Calculated properties

P4S5 (P21/m)
functional: r2SCAN+D3(BJ)
shortest P–neighbor distance in the first coordination shell: 2.101 Å
maximum distance from P to its first-shell neighbors: 2.301 Å

4H-CSi, initial space group P63mc
functional: PBE
static dielectric constant ε0: 11
experiment: static permittivity = 10 (4H)